DFT results

r²SCAN gives aluminum-site cobalt (Co_Al) (next to 8 Al and 4 Ti) in r-TiAl2 (substituted fraction x = 1/16) an average DOS within approximately ±0.4 eV of the Fermi level of 0.495 states/eV per atom. HSE gives a neutral copper vacancy defect (Vac_Cu) (site 4 of 5) in LaCu10In (Pmmm, orthorhombic) (supercell of 24 atoms) an average DOS within approximately ±0.4 eV of the Fermi level of 0.322 states/eV per atom.